Crystal, Symmetry, Case, Theory, Work function [eV]
Ga1 La3 Si1 (010), P2₁/m, 7.3 Å film, MS1, 3.21